{"formula": "Al7Cr8O48Sb8Tl", "sg": "Cmm2, No. 35", "xc": "r2SCAN+U", "G-modulus [GPa]": 107, "Young's modulus [GPa]": 277}